Calculated properties

When the (100) surface of In3PAsSb [Imm2] (8.7 Å film) is calculated with PBE (remark: doubtful: it includes the strain energy of another functional's geometry), the surface energy is 0.4 J/m2.
We ran BLYP on the (110) C1b PtMnSb surface (8.8-Å-thick slab) and found that its work function is 4.2 eV.
When trigonal Cd$_{2}$CaAs$_{2}$ [P-3m1, #164] is calculated with PBEsol, the formation energy is -0.6 eV/atom.
We ran MS2 on the (010) monoclinic SnPb$_{5}$Se$_{6}$ surface [C2/m, #12] (19.3-Å-thick slab) and found that its work function is 4.1 eV.